formula  space group  functional  onset of direct absorption at 1 per μm [eV]  theoretical onset above band gap [eV]  onset of direct absorption at 10 per μm [eV]  direct absorption at 589 nm [per μm]  efficiency of an ideal solar cell 0.5 μm thick by direct absorption [%]
C6H12CuN4OS2  Cc  r2SCAN+rVV10 shifted to the HSE06 gap  3.64  0.01  6.06  0.00  0.7
SrSnO3  Imma  r2SCAN shifted to the HSE06 gap  4.04  0.56  4.56  0.00  0.0